First-principles data

Q: What does r2SCAN give for cubic PtCo<sub>4</sub>Zr [F-43m]?
A: The interband contribution to ε<sub>2</sub> at 0.5 eV is 81, the interband contribution to ε<sub>2</sub> at 0.75 eV is 57, the interband contribution to ε<sub>2</sub> at 1 eV is 65, the interband contribution to ε<sub>2</sub> at 1.25 eV is 52, the interband contribution to ε<sub>2</sub> at 1.5 eV is 33 and the interband contribution to ε<sub>2</sub> at 2 eV is 17.

Q: What does r2SCAN give for Gd2YN3 [P-3m1]?
A: The interband contribution to ε<sub>2</sub> at 3 eV is 4.9 and the interband contribution to ε<sub>2</sub> at 5 eV is 4.6.

Task: estimate the r2SCAN result for tetragonal Rh<sub>4</sub>Cr [I4/m].
Answer: interband contribution to ε<sub>2</sub> at 0.5 eV 105, interband contribution to ε<sub>2</sub> at 0.75 eV 67, interband contribution to ε<sub>2</sub> at 1 eV 63, interband contribution to ε<sub>2</sub> at 1.25 eV 57, interband contribution to ε<sub>2</sub> at 1.5 eV 63 and interband contribution to ε<sub>2</sub> at 2 eV 38

Task: estimate the r2SCAN result for TiVPtZn [F-43m].
Answer: interband contribution to ε<sub>2</sub> at 0.5 eV 4.0, interband contribution to ε<sub>2</sub> at 0.75 eV 4.6, interband contribution to ε<sub>2</sub> at 1 eV 5.4, interband contribution to ε<sub>2</sub> at 1.25 eV 7.6, interband contribution to ε<sub>2</sub> at 1.5 eV 24 and interband contribution to ε<sub>2</sub> at 2 eV 43

Task: estimate the r2SCAN result for orthorhombic GaRh<sub>2</sub>YCa [Imm2].
Answer: interband contribution to ε<sub>2</sub> at 0.5 eV 62, interband contribution to ε<sub>2</sub> at 0.75 eV 45, interband contribution to ε<sub>2</sub> at 1 eV 27, interband contribution to ε<sub>2</sub> at 1.25 eV 19, interband contribution to ε<sub>2</sub> at 1.5 eV 16 and interband contribution to ε<sub>2</sub> at 2 eV 13

Q: What does r²SCAN+rVV10 give for monoclinic BiIn<sub>3</sub>Te [P2<sub>1</sub>/m]?
A: The interband contribution to ε<sub>2</sub> at 0.5 eV is 13, the interband contribution to ε<sub>2</sub> at 0.75 eV is 17, the interband contribution to ε<sub>2</sub> at 1 eV is 27, the interband contribution to ε<sub>2</sub> at 1.25 eV is 46, the interband contribution to ε<sub>2</sub> at 1.5 eV is 45 and the interband contribution to ε<sub>2</sub> at 2 eV is 30.

Q: What does r2SCAN give for Ca2Ag3Au4 [Fmmm]?
A: The interband contribution to ε<sub>2</sub> at 0.5 eV is 74, the interband contribution to ε<sub>2</sub> at 0.75 eV is 68, the interband contribution to ε<sub>2</sub> at 1 eV is 40, the interband contribution to ε<sub>2</sub> at 1.25 eV is 25, the interband contribution to ε<sub>2</sub> at 1.5 eV is 19 and the interband contribution to ε<sub>2</sub> at 2 eV is 11.

Task: estimate the r2SCAN result for NdRh₂Si₂ [No. 139].
Answer: interband contribution to ε<sub>2</sub> at 0.5 eV 45, interband contribution to ε<sub>2</sub> at 0.75 eV 41, interband contribution to ε<sub>2</sub> at 1 eV 32, interband contribution to ε<sub>2</sub> at 1.25 eV 24, interband contribution to ε<sub>2</sub> at 1.5 eV 21 and interband contribution to ε<sub>2</sub> at 2 eV 15

Q: What does r²SCAN+rVV10 give for Y3Se2S2 [C2/m]?
A: The interband contribution to ε<sub>2</sub> at 3 eV is 1.5 and the interband contribution to ε<sub>2</sub> at 5 eV is 6.0.

Q: What does r2SCAN give for monoclinic InPt<sub>2</sub>Mg<sub>8</sub> [C2/m]?
A: The interband contribution to ε<sub>2</sub> at 0.5 eV is 99, the interband contribution to ε<sub>2</sub> at 0.75 eV is 69, the interband contribution to ε<sub>2</sub> at 1 eV is 54, the interband contribution to ε<sub>2</sub> at 1.25 eV is 44, the interband contribution to ε<sub>2</sub> at 1.5 eV is 30 and the interband contribution to ε<sub>2</sub> at 2 eV is 17.

Q: What does r2SCAN give for hexagonal SnPtLu [P-62m]?
A: The interband contribution to ε<sub>2</sub> at 0.5 eV is 8.5, the interband contribution to ε<sub>2</sub> at 0.75 eV is 8.3, the interband contribution to ε<sub>2</sub> at 1 eV is 13, the interband contribution to ε<sub>2</sub> at 1.25 eV is 22, the interband contribution to ε<sub>2</sub> at 1.5 eV is 33 and the interband contribution to ε<sub>2</sub> at 2 eV is 21.

Task: estimate the r2SCAN result for CaAuIn2 [Cmcm].
Answer: interband contribution to ε<sub>2</sub> at 3 eV 14 and interband contribution to ε<sub>2</sub> at 5 eV 4.0

Q: What does r2SCAN give for monoclinic In<sub>2</sub>ZnBa<sub>2</sub> [C2/m]?
A: The interband contribution to ε<sub>2</sub> at 3 eV is 11 and the interband contribution to ε<sub>2</sub> at 5 eV is 3.8.

Task: estimate the r2SCAN result for monoclinic Al<sub>7</sub>Ga<sub>3</sub>Zn<sub>2</sub> [P2/m].
Answer: interband contribution to ε<sub>2</sub> at 3 eV 7.0 and interband contribution to ε<sub>2</sub> at 5 eV 1.4

Task: estimate the r2SCAN result for tetragonal Sn<sub>4</sub>ZnPt<sub>15</sub> [P4/mmm].
Answer: interband contribution to ε<sub>2</sub> at 0.5 eV 25, interband contribution to ε<sub>2</sub> at 0.75 eV 20, interband contribution to ε<sub>2</sub> at 1 eV 26, interband contribution to ε<sub>2</sub> at 1.25 eV 35, interband contribution to ε<sub>2</sub> at 1.5 eV 39 and interband contribution to ε<sub>2</sub> at 2 eV 41

Q: What does r2SCAN give for monoclinic Ni<sub>2</sub>S [C2/c]?
A: The interband contribution to ε<sub>2</sub> at 0.5 eV is 39, the interband contribution to ε<sub>2</sub> at 0.75 eV is 33, the interband contribution to ε<sub>2</sub> at 1 eV is 30, the interband contribution to ε<sub>2</sub> at 1.25 eV is 25, the interband contribution to ε<sub>2</sub> at 1.5 eV is 20 and the interband contribution to ε<sub>2</sub> at 2 eV is 21.

Task: estimate the r2SCAN result for orthorhombic TaHf<sub>2</sub>Ge<sub>6</sub> [C222].
Answer: interband contribution to ε<sub>2</sub> at 3 eV 22 and interband contribution to ε<sub>2</sub> at 5 eV 15

Task: estimate the r2SCAN result for Na [Im-3m].
Answer: interband contribution to ε<sub>2</sub> at 0.5 eV 0.00, interband contribution to ε<sub>2</sub> at 0.75 eV 0.00, interband contribution to ε<sub>2</sub> at 1 eV 0.00, interband contribution to ε<sub>2</sub> at 1.25 eV 0.00, interband contribution to ε<sub>2</sub> at 1.5 eV 0.00 and interband contribution to ε<sub>2</sub> at 2 eV 0.01

Q: What does r2SCAN give for tetragonal In<sub>5</sub>ZnMg<sub>8</sub> [I-4]?
A: The interband contribution to ε<sub>2</sub> at 0.5 eV is 207, the interband contribution to ε<sub>2</sub> at 0.75 eV is 112, the interband contribution to ε<sub>2</sub> at 1 eV is 75, the interband contribution to ε<sub>2</sub> at 1.25 eV is 51, the interband contribution to ε<sub>2</sub> at 1.5 eV is 35 and the interband contribution to ε<sub>2</sub> at 2 eV is 18.

Q: What does r2SCAN give for tetragonal Ga<sub>4</sub>Ru<sub>5</sub>Ti [P4/mmm]?
A: The interband contribution to ε<sub>2</sub> at 0.5 eV is 56, the interband contribution to ε<sub>2</sub> at 0.75 eV is 24, the interband contribution to ε<sub>2</sub> at 1 eV is 11, the interband contribution to ε<sub>2</sub> at 1.25 eV is 7.4, the interband contribution to ε<sub>2</sub> at 1.5 eV is 6.7 and the interband contribution to ε<sub>2</sub> at 2 eV is 10.

Q: What does r2SCAN give for Ca3YSn12 [P4/mmm]?
A: The interband contribution to ε<sub>2</sub> at 3 eV is 8.3 and the interband contribution to ε<sub>2</sub> at 5 eV is 5.5.

Task: estimate the r2SCAN result for tetragonal Ga<sub>2</sub>In<sub>2</sub>La [I4/mmm].
Answer: interband contribution to ε<sub>2</sub> at 0.5 eV 67, interband contribution to ε<sub>2</sub> at 0.75 eV 52, interband contribution to ε<sub>2</sub> at 1 eV 45, interband contribution to ε<sub>2</sub> at 1.25 eV 45, interband contribution to ε<sub>2</sub> at 1.5 eV 32 and interband contribution to ε<sub>2</sub> at 2 eV 22

Task: estimate the r2SCAN result for tetragonal Al<sub>2</sub>PtPd<sub>9</sub> [P4/mmm].
Answer: interband contribution to ε<sub>2</sub> at 0.5 eV 122, interband contribution to ε<sub>2</sub> at 0.75 eV 76, interband contribution to ε<sub>2</sub> at 1 eV 57, interband contribution to ε<sub>2</sub> at 1.25 eV 43, interband contribution to ε<sub>2</sub> at 1.5 eV 32 and interband contribution to ε<sub>2</sub> at 2 eV 18

Task: estimate the r2SCAN result for Ti5VC5 [C2/m].
Answer: interband contribution to ε<sub>2</sub> at 0.5 eV 46, interband contribution to ε<sub>2</sub> at 0.75 eV 30, interband contribution to ε<sub>2</sub> at 1 eV 27, interband contribution to ε<sub>2</sub> at 1.25 eV 25, interband contribution to ε<sub>2</sub> at 1.5 eV 24 and interband contribution to ε<sub>2</sub> at 2 eV 18